With r²SCAN+D4, we obtain for PtTeS [No. 156] (orbitals: Pt S Te) a Te p contribution to the monolayer valence band maximum of 24 %, a proportion of platinum s states at the bottom of the conduction band of a free-standing single layer of 0.0 %, a Pt d-projected weight of the lowest unoccupied states in a free-standing layer of 30 %, a proportion of sulfur s states at the bottom of the conduction band of a free-standing single layer of 3 %, a S p contribution to the monolayer conduction band minimum of 30 % and a proportion of tellurium s states at the bottom of the conduction band of a free-standing single layer of 0.0 %.